Calculated properties

SnTeS (space group P2₁/c) by r²SCAN+rVV10 → B_0 14 GPa
Ca₂Pd₂Pb (space group Immm) by r2SCAN meta-GGA → formation energy -0.71 eV atom⁻¹
CdIn₂Se₄ (space group I4̄2m) by r²SCAN+rVV10 → magnetic moment per atom 0.00 μ_B/atom
Cu₂MgSiSe₂S₂(100) (space group C2) by r²SCAN+rVV10 → valence band maximum below the vacuum level 5.08 eV
CdGa₄As₄S (space group Cm) by r2SCAN meta-GGA → magnetic moment per atom 0.00 μ_B/atom
CsCu₅Se₃ (space group Pmma) by Kwant, on bands from HSE06 with spin-orbit coupling → peak forward tunneling current density 1.94 log₁₀ of A/cm², zero-bias specific tunnel resistance -3.9 log₁₀ of Ω cm², tunnelling current at a reverse bias of 0.3 V 4.2 log₁₀ of A/cm²
c-HfO₂ by Meep, on r²SCAN with the gap of HSE06 → wire-grid polarizer extinction ratio at 193 nm 9.6 dB, wire-grid transmittance T at λ = 193 nm 25 %
KSbB₂O₆ (space group Cc), gap: HSE06, wavelength: 589, thickness: 500 by r2SCAN meta-GGA → calculated Kane energy at the minimum direct band gap 0.00 eV